crystal, space group, case, functional, remark, result, measured
C4H6N6O3, C2/c, -, r2SCAN+D3(BJ)-ATM, doubtful, directionally averaged hole effective mass (harmonic mean) 4.915 m0, -
PdGeF6, "R-3m, #166", -, hybrid DFT (HSE06), doubtful, directionally averaged hole effective mass (harmonic mean) 3.045 m0, -
SrLuAgSSe2, Cmcm, -, DFT (r2SCAN), -, directionally averaged hole effective mass (harmonic mean) 0.446 m0, -
Na2ScSbSe4, "P2/m, #10", -, rMS-RPBEl, doubtful, directionally averaged hole effective mass (harmonic mean) 0.383 m0, -
Li2CdTe2, "P2_1/m, #11", under 1 GPa pressure, DFT (r2SCAN), doubtful, directionally averaged hole effective mass (harmonic mean) 0.445 m0, -
ZrMo2O8, C2/m, +1.6% uniaxial strain along [001], DFT (LDA), -, directionally averaged hole effective mass (harmonic mean) 2.203 m0, -
powellite (calcium molybdenum oxide), -, "[110], [001] shear strain component = +2.25%", vdW-DF2, -, directionally averaged hole effective mass (harmonic mean) 2.359 m0; energy relative to the unstrained structure 0.752 meV atom⁻¹; shear stress τ 0.768 GPa, -
Y2ScInN4, "Pmmm, #47", in the Y2ScGaN4 lattice, r2SCAN+rVV10, -, directionally averaged hole effective mass (harmonic mean) 0.387 m0, -
BiGaWO6, P312, -, DFT (LDA), -, directionally averaged hole effective mass (harmonic mean) 0.552 m0, -
KNaSr2Cl6, "R3, #146", -, hybrid DFT (HSE06), doubtful, directionally averaged hole effective mass (harmonic mean) 2.264 m0, -
α-stannous selenide, "Pnma, #62", "[010], [001] shear strain component = +1.12%", vdW-DF2, -, directionally averaged hole effective mass (harmonic mean) 0.355 m0, "unstrained SnSe (orthorhombic, Pnma): hole mass 0.15 m_e (density-of-states)"
Sr2SnF8, C2/m, -, DFT-PBEsol, doubtful, directionally averaged hole effective mass (harmonic mean) 2.451 m0, -
AlCuS2, "R-3m, #166", in the ScCuS2 lattice, DFT (r2SCAN), -, directionally averaged hole effective mass (harmonic mean) 0.916 m0, "unstrained AlCuS2 (I-42d): hole mass 1.1 m_e (single crystal, heavy holes, topmost valence band V1, from exciton translation mass 1.0-1.3, exciton reflectivity analysis)"
carbon dioxide, "P4_2/mnm, #136", under 1 GPa pressure, MGGAC, doubtful, directionally averaged hole effective mass (harmonic mean) 2.929 m0, -
Ga2Hf2O7, "C2/m, #12", -, DFT-PBEsol, -, directionally averaged hole effective mass (harmonic mean) 1.725 m0, -
Rb2LiAuH6, I4/mmm, -, TASK, -, directionally averaged hole effective mass (harmonic mean) 1.101 m0, -